MgNi6As2P2 [Amm2] / r²SCAN / DOS within ~0.4 eV of EF: 0.523 states/eV per atom / mixing enthalpy with respect to P-6m2 MgNi6As4 and P-6m2 MgNi6P4: -6.258 meV/atom
α-lead dioxide [Pbcn], Lu_Pb defect, 1 of 16 replaced / r2SCANh / theoretical largest energy gap near the Fermi level: 0.641 eV / theoretical energy of the lowest unoccupied state relative to the highest occupied state: 0.641 eV / cell spin magnetic moment: 1 Bohr magnetons / largest local magnetic moment (spin contribution): 0.488 Bohr magnetons; vs measured: undoped PbO2 (β, P42/mnm): optical gap = 1.7 eV